At the HSE06@PBE level, triclinic Cl8 I3 Sb1 in P-1 shows a calculated smallest direct gap of 1.874 eV.

At the HSE06 level, orthorhombic Br1 N1 V1 in Cmmm (under an applied pressure of 6 GPa) shows a net moment of 0.33 μB per atom.

According to SevenNet-l3i5 (machine-learned potential), orthorhombic SiO$_{2}$ (silicon dioxide) in Fddd (+3.6% [001] uniaxial strain, lateral dimensions fixed) has an energy relative to the unstrained cell of 9.711 meV/atom and a uniaxial stress, positive in tension of 6.200 GPa.

According to PBE, cubic Co7 In14 Zr9 in Fm-3m has a volume of 19.9 Å³ per atom.